[Boltzmann equation in PET-MAD, on a structure that the potential relaxed and DFT didn't] monoclinic Lu7BiMo4O24 (lutetium bismuth molybdenum oxide) [P2, no. 3], temperature: 300: directionally averaged lattice contribution to the thermal conductivity at 300 K (MLFF + BTE) = 1.63 W/(m K), Tr(κL)/3 of the isotope-pure crystal at 300 K from the phonon Boltzmann equation with an ML interatomic potential = 1.63 W/(m K), avg. phonon linewidth/frequency (300 K, BTE, ML potential) = 3.67 %, κC/(κP + κC) at 300 K (phonon BTE, ML potential) = 34.54 %, relative contribution of four-phonon processes to the scattering of heat-carrying modes at 300 K, from the Boltzmann transport equation with a machine-learned potential = 10.6 %, cutoff MFP giving half of the total lattice thermal conductivity at 300 K by the BTE with a machine-learned force field = 11.1 nm
[Boltzmann equation in PET-MAD, on a structure that the potential relaxed and DFT didn't] rhombohedral ZnAlBiTe (zinc aluminum bismuth telluride) [R3m, no. 160], temperature: 300: directionally averaged lattice contribution to the thermal conductivity at 300 K (MLFF + BTE) = 12.83 W/(m K), lattice thermal conductivity (LTC) along the highest-LTC direction, MLFF-based BTE, 300 K = 13.05 W/(m K), lattice thermal conductivity along the least conductive direction at 300 K (BTE, machine-learned potential) = 12.39 W/(m K), ratio of maximum to minimum directional lattice thermal conductivity at 300 K from the Boltzmann transport equation with a machine learning interatomic potential = 1.05, Tr(κL)/3 of the isotope-pure crystal at 300 K from the phonon Boltzmann equation with an ML interatomic potential = 13.03 W/(m K), avg. phonon linewidth/frequency (300 K, BTE, ML potential) = 0.76 %
[Boltzmann equation in PET-MAD, on a structure that the potential relaxed and DFT didn't] Mg4GeW2O12 [R-3], temperature: 300: directionally averaged lattice contribution to the thermal conductivity at 300 K (MLFF + BTE) = 7.15 W/(m K), lattice thermal conductivity (LTC) along the highest-LTC direction, MLFF-based BTE, 300 K = 7.68 W/(m K), lattice thermal conductivity along the least conductive direction at 300 K (BTE, machine-learned potential) = 6.09 W/(m K), ratio of maximum to minimum directional lattice thermal conductivity at 300 K from the Boltzmann transport equation with a machine learning interatomic potential = 1.26, Tr(κL)/3 of the isotope-pure crystal at 300 K from the phonon Boltzmann equation with an ML interatomic potential = 7.20 W/(m K), avg. phonon linewidth/frequency (300 K, BTE, ML potential) = 1.85 %
[Boltzmann equation in PET-MAD, on a structure that the potential relaxed and DFT didn't] rhombohedral KLuMg2Zn2S6 [R-3m, no. 166], temperature: 300: directionally averaged lattice contribution to the thermal conductivity at 300 K (MLFF + BTE) = 7.07 W/(m K), lattice thermal conductivity (LTC) along the highest-LTC direction, MLFF-based BTE, 300 K = 9.35 W/(m K), lattice thermal conductivity along the least conductive direction at 300 K (BTE, machine-learned potential) = 2.51 W/(m K), ratio of maximum to minimum directional lattice thermal conductivity at 300 K from the Boltzmann transport equation with a machine learning interatomic potential = 3.72, Tr(κL)/3 of the isotope-pure crystal at 300 K from the phonon Boltzmann equation with an ML interatomic potential = 7.32 W/(m K), avg. phonon linewidth/frequency (300 K, BTE, ML potential) = 1.33 %
[Boltzmann equation in PET-MAD, on a structure that the potential relaxed and DFT didn't] Ca3HfSi2O9 [P21/c], temperature: 300: directionally averaged lattice contribution to the thermal conductivity at 300 K (MLFF + BTE) = 1.95 W/(m K), lattice thermal conductivity (LTC) along the highest-LTC direction, MLFF-based BTE, 300 K = 2.41 W/(m K), lattice thermal conductivity along the least conductive direction at 300 K (BTE, machine-learned potential) = 1.61 W/(m K), ratio of maximum to minimum directional lattice thermal conductivity at 300 K from the Boltzmann transport equation with a machine learning interatomic potential = 1.50, Tr(κL)/3 of the isotope-pure crystal at 300 K from the phonon Boltzmann equation with an ML interatomic potential = 1.96 W/(m K), avg. phonon linewidth/frequency (300 K, BTE, ML potential) = 2.71 %
[Boltzmann equation in PET-MAD, on a structure that the potential relaxed and DFT didn't] KCdInTe3 [Cc], temperature: 300: directionally averaged lattice contribution to the thermal conductivity at 300 K (MLFF + BTE) = 0.34 W/(m K), lattice thermal conductivity (LTC) along the highest-LTC direction, MLFF-based BTE, 300 K = 0.42 W/(m K), lattice thermal conductivity along the least conductive direction at 300 K (BTE, machine-learned potential) = 0.18 W/(m K), ratio of maximum to minimum directional lattice thermal conductivity at 300 K from the Boltzmann transport equation with a machine learning interatomic potential = 2.32, Tr(κL)/3 of the isotope-pure crystal at 300 K from the phonon Boltzmann equation with an ML interatomic potential = 0.34 W/(m K), avg. phonon linewidth/frequency (300 K, BTE, ML potential) = 4.65 %
[Boltzmann equation in PET-MAD, on a structure that the potential relaxed and DFT didn't] PbCu2O2 [I41/acd], temperature: 300: directionally averaged lattice contribution to the thermal conductivity at 300 K (MLFF + BTE) = 0.67 W/(m K), lattice thermal conductivity (LTC) along the highest-LTC direction, MLFF-based BTE, 300 K = 0.73 W/(m K), lattice thermal conductivity along the least conductive direction at 300 K (BTE, machine-learned potential) = 0.56 W/(m K), ratio of maximum to minimum directional lattice thermal conductivity at 300 K from the Boltzmann transport equation with a machine learning interatomic potential = 1.31, Tr(κL)/3 of the isotope-pure crystal at 300 K from the phonon Boltzmann equation with an ML interatomic potential = 0.67 W/(m K), avg. phonon linewidth/frequency (300 K, BTE, ML potential) = 6.17 %
[Boltzmann equation in PET-MAD, on a structure that the potential relaxed and DFT didn't] tetragonal scandium orthovanadate [I41/amd, no. 141], temperature: 300: directionally averaged lattice contribution to the thermal conductivity at 300 K (MLFF + BTE) = 4.11 W/(m K), lattice thermal conductivity (LTC) along the highest-LTC direction, MLFF-based BTE, 300 K = 4.41 W/(m K), lattice thermal conductivity along the least conductive direction at 300 K (BTE, machine-learned potential) = 3.96 W/(m K), ratio of maximum to minimum directional lattice thermal conductivity at 300 K from the Boltzmann transport equation with a machine learning interatomic potential = 1.11, Tr(κL)/3 of the isotope-pure crystal at 300 K from the phonon Boltzmann equation with an ML interatomic potential = 4.12 W/(m K), avg. phonon linewidth/frequency (300 K, BTE, ML potential) = 3.58 %
[Boltzmann equation in PET-MAD, on a structure that the potential relaxed and DFT didn't] hexagonal CsYO2 (cesium yttrium oxide) [P63/mmc, no. 194], temperature: 300: directionally averaged lattice contribution to the thermal conductivity at 300 K (MLFF + BTE) = 7.94 W/(m K), lattice thermal conductivity (LTC) along the highest-LTC direction, MLFF-based BTE, 300 K = 9.36 W/(m K), lattice thermal conductivity along the least conductive direction at 300 K (BTE, machine-learned potential) = 5.08 W/(m K), ratio of maximum to minimum directional lattice thermal conductivity at 300 K from the Boltzmann transport equation with a machine learning interatomic potential = 1.84, Tr(κL)/3 of the isotope-pure crystal at 300 K from the phonon Boltzmann equation with an ML interatomic potential = 7.94 W/(m K), avg. phonon linewidth/frequency (300 K, BTE, ML potential) = 2.33 %
[Boltzmann equation in PET-MAD, on a structure that the potential relaxed and DFT didn't] tetragonal HfSnSe4 (hafnium tin selenide) [P4122, no. 91], temperature: 300: directionally averaged lattice contribution to the thermal conductivity at 300 K (MLFF + BTE) = 2.30 W/(m K), lattice thermal conductivity (LTC) along the highest-LTC direction, MLFF-based BTE, 300 K = 2.77 W/(m K), lattice thermal conductivity along the least conductive direction at 300 K (BTE, machine-learned potential) = 2.06 W/(m K), ratio of maximum to minimum directional lattice thermal conductivity at 300 K from the Boltzmann transport equation with a machine learning interatomic potential = 1.34, Tr(κL)/3 of the isotope-pure crystal at 300 K from the phonon Boltzmann equation with an ML interatomic potential = 2.31 W/(m K), avg. phonon linewidth/frequency (300 K, BTE, ML potential) = 3.10 %
[Boltzmann equation in PET-MAD, on a structure that the potential relaxed and DFT didn't] tetragonal Be3SeS2 [I-4m2, no. 119], temperature: 300: directionally averaged lattice contribution to the thermal conductivity at 300 K (MLFF + BTE) = 78.96 W/(m K), lattice thermal conductivity (LTC) along the highest-LTC direction, MLFF-based BTE, 300 K = 90.83 W/(m K), lattice thermal conductivity along the least conductive direction at 300 K (BTE, machine-learned potential) = 55.21 W/(m K), ratio of maximum to minimum directional lattice thermal conductivity at 300 K from the Boltzmann transport equation with a machine learning interatomic potential = 1.65, Tr(κL)/3 of the isotope-pure crystal at 300 K from the phonon Boltzmann equation with an ML interatomic potential = 100.46 W/(m K), avg. phonon linewidth/frequency (300 K, BTE, ML potential) = 0.26 %
[Boltzmann equation in PET-MAD, on a structure that the potential relaxed and DFT didn't] cubic CsK6NaPb2Ge6 [Pa-3, no. 205], temperature: 300: directionally averaged lattice contribution to the thermal conductivity at 300 K (MLFF + BTE) = 0.22 W/(m K), lattice thermal conductivity (LTC) along the highest-LTC direction, MLFF-based BTE, 300 K = 0.22 W/(m K), lattice thermal conductivity along the least conductive direction at 300 K (BTE, machine-learned potential) = 0.22 W/(m K), ratio of maximum to minimum directional lattice thermal conductivity at 300 K from the Boltzmann transport equation with a machine learning interatomic potential = 1.00, Tr(κL)/3 of the isotope-pure crystal at 300 K from the phonon Boltzmann equation with an ML interatomic potential = 0.22 W/(m K), avg. phonon linewidth/frequency (300 K, BTE, ML potential) = 5.88 %
[Boltzmann equation in PET-MAD, on a structure that the potential relaxed and DFT didn't] trigonal In4Ga3N7 (indium gallium nitride) [P31, no. 144], temperature: 300: directionally averaged lattice contribution to the thermal conductivity at 300 K (MLFF + BTE) = 30.24 W/(m K), lattice thermal conductivity (LTC) along the highest-LTC direction, MLFF-based BTE, 300 K = 36.80 W/(m K), lattice thermal conductivity along the least conductive direction at 300 K (BTE, machine-learned potential) = 26.95 W/(m K), ratio of maximum to minimum directional lattice thermal conductivity at 300 K from the Boltzmann transport equation with a machine learning interatomic potential = 1.37, Tr(κL)/3 of the isotope-pure crystal at 300 K from the phonon Boltzmann equation with an ML interatomic potential = 30.70 W/(m K), avg. phonon linewidth/frequency (300 K, BTE, ML potential) = 0.29 %
[Boltzmann equation in PET-MAD, on a structure that the potential relaxed and DFT didn't] orthorhombic AlGePN4 [I212121, no. 24], temperature: 300: directionally averaged lattice contribution to the thermal conductivity at 300 K (MLFF + BTE) = 64.29 W/(m K), lattice thermal conductivity (LTC) along the highest-LTC direction, MLFF-based BTE, 300 K = 67.33 W/(m K), lattice thermal conductivity along the least conductive direction at 300 K (BTE, machine-learned potential) = 60.75 W/(m K), ratio of maximum to minimum directional lattice thermal conductivity at 300 K from the Boltzmann transport equation with a machine learning interatomic potential = 1.11, Tr(κL)/3 of the isotope-pure crystal at 300 K from the phonon Boltzmann equation with an ML interatomic potential = 69.74 W/(m K), avg. phonon linewidth/frequency (300 K, BTE, ML potential) = 0.32 %
[Boltzmann equation in PET-MAD, on a structure that the potential relaxed and DFT didn't] CdGa2GeN4 [Pmn21], temperature: 300: directionally averaged lattice contribution to the thermal conductivity at 300 K (MLFF + BTE) = 42.88 W/(m K), lattice thermal conductivity (LTC) along the highest-LTC direction, MLFF-based BTE, 300 K = 46.89 W/(m K), lattice thermal conductivity along the least conductive direction at 300 K (BTE, machine-learned potential) = 39.84 W/(m K), ratio of maximum to minimum directional lattice thermal conductivity at 300 K from the Boltzmann transport equation with a machine learning interatomic potential = 1.18, Tr(κL)/3 of the isotope-pure crystal at 300 K from the phonon Boltzmann equation with an ML interatomic potential = 45.86 W/(m K), avg. phonon linewidth/frequency (300 K, BTE, ML potential) = 0.40 %
[Boltzmann equation in PET-OMat, on a structure that the potential relaxed and DFT didn't] orthorhombic SrCaCo2N2 (strontium calcium cobalt nitride) [Pmma, no. 51], temperature: 300: directionally averaged lattice contribution to the thermal conductivity at 300 K (MLFF + BTE) = 18.64 W/(m K), lattice thermal conductivity (LTC) along the highest-LTC direction, MLFF-based BTE, 300 K = 45.96 W/(m K), lattice thermal conductivity along the least conductive direction at 300 K (BTE, machine-learned potential) = 4.16 W/(m K), ratio of maximum to minimum directional lattice thermal conductivity at 300 K from the Boltzmann transport equation with a machine learning interatomic potential = 11.05, Tr(κL)/3 of the isotope-pure crystal at 300 K from the phonon Boltzmann equation with an ML interatomic potential = 18.90 W/(m K), avg. phonon linewidth/frequency (300 K, BTE, ML potential) = 1.29 %